First-principles data

| compound | symmetry | case | method | remark | γ_surf [J/m²] |
|---|---|---|---|---|---|
| Ni₂Mo₃O₈ | P6₃mc | (11-20) surface plane | r²SCAN+U | - | 1.0 |
| MgAl₂S₄ | Fd-3m | (1 1 0) surface plane | r2SCAN | may be polar | 0.8 |
| Ni2V4O9 | Cc | (10-1) surface | r2SCAN | - | 1.2 |
| NiRh4Si2 | R-3m | (11-20) surface | r2SCAN | - | 2.0 |
| Pd₄AgTe | P2₁/m | (0 0 1) surface plane | r²SCAN+rVV10 | - | 0.9 |
| NdAu₃In₃ | Pmmn | (0 1 2) surface plane | r2SCAN | - | 0.8 |
| Sr2Rh | Fm-3m | (331) surface | r2SCAN | - | 0.5 |
| Er3Fe2Si3 | Cmcm | (021) surface, no spin | PBEsol | - | 1.6 |
| Sr3GeO | Pnma | (100) surface | r²SCAN+rVV10 | - | 0.8 |
| As₁₆S₁₇ | P1 | (0 1 1) surface plane | r²SCAN+rVV10 | - | 0.1 |
| TiNb3N4 | Pm-3m | (310) surface | r2SCAN | perhaps lowered by a distortion | 1.7 |
| CNS2F5 | P-1 | (01-2) surface | r²SCAN+rVV10 | - | 0.1 |
| AgCdGaTe₃ | Cm | (5 1 -2) surface plane | r²SCAN+rVV10 | - | 0.4 |
| Co3Al2Ge2 | Immm | (101) surface | r2SCAN | - | 1.5 |
| 6H-A Ba₃NiSb₂O₉ | - | (10-11) surface plane | r2SCAN | may be polar | 1.0 |
| C40 TaSi₂ | - | (22-43) surface plane | r2SCAN | - | 2.2 |
| Rb₃AsS₃ | P2₁3 | (2 0 1) surface plane | r2SCAN | perhaps lowered by a distortion | 0.2 |
| Cu₂MgGeTe₄ | I-42m | (0 0 1) surface plane | r2SCAN | - | 0.3 |
| Mg₂Te₃O₈ | C2/c | (0 0 1) surface plane | r2SCAN | - | 0.5 |
| HoNiAl | P-62m | (11-20) surface plane, non-spin-polarized | r2SCAN | - | 1.5 |
| CsTaTe₃ | P6₃/mmc | (21-31) surface plane | r²SCAN+rVV10 | - | 0.2 |
| Fe₃Rh | P-6m2 | (10-12) surface plane | r2SCAN | - | 2.0 |
| Rb₂Mg₃H₈ | R-3m | (10-14) surface plane | r2SCAN | - | 0.3 |
| Ir₄CuGa₃ | I4/mmm | (1 1 4) surface plane | r2SCAN | - | 1.9 |
| orthorhombic LiMgN | - | (2 0 1) surface plane | r2SCAN | - | 1.0 |
| TiCrMn | Amm2 | (1 1 0) surface plane | r2SCAN | - | 2.2 |
| MgTe6O13 | R-3 | (3-1-24) surface | r2SCAN | - | 0.4 |
| Mg₂NCl | R-3m | (0001) surface plane | r2SCAN | may be polar | 1.6 |
| Ti3GaO | Cmcm | (131) surface | r2SCAN | - | 1.9 |
| BeGeN₂ | Pna2₁ | (1 0 0) surface plane | r2SCAN | - | 2.2 |
| wurtz-stannite Ag₂CdGeS₄ | - | (2 3 0) surface plane | r²SCAN+rVV10 | perhaps lowered by a distortion | 0.4 |
| K₂MnO₃ | Cmcm | (1 1 2) surface plane | r²SCAN+U | perhaps lowered by a distortion | 0.6 |